Calculated properties

compound; symmetry; case; theory; remark; specific surface energy [J/m2]
Li2PdH4; I4/mmm; (101) surface, 14.7 Å film; DFT-PBEsol; doubtful: it includes the strain energy of another functional's geometry; 0.26
ThBiSe; P4/nmm; (001) surface, 8.7 Å film; DFT (r2SCAN); -; 0.68
PbF2; P212121; (001) surface, 16.1 Å film; DFT-PBE; doubtful: it includes the strain energy of another functional's geometry; 0.28
Al2NP; P3m1; (11-20)-oriented surface, 7.0 Å slab; PET-OMat-S (machine-learned potential); -; 0.38
TiGeO4; Cmmm; (010)-oriented surface, 9.6 Å slab; DFT-PBEsol; -; 1.14
Al2PSb; P3m1; (11-20)-oriented surface, 14.3 Å slab; DFT (r2SCAN); -; 0.53
NiCuZn2; Pmmm; (110)-oriented surface, 8.4 Å slab; DFT-PBEsol; -; 1.46
TaAs; I41md; (110) surface, 4.9 Å film; DFT-PBEsol; -; 1.76
geikielite (MgTiO3); R-3; (11-20) surface, 10.1 Å film; LDA+U; doubtful: it includes the strain energy of another functional's geometry; 1.83
HfSiO4; Cmmm; (010)-oriented surface, 6.5 Å slab; DFT (LDA); doubtful: it includes the strain energy of another functional's geometry; 1.42
BaSi; Cmcm; (001) surface, 10.2 Å film; DFT-PBEsol; -; 0.64
Zn4S3Te; P3m1; (11-20)-oriented surface, 7.8 Å slab; DFT-PBEsol; -; 0.31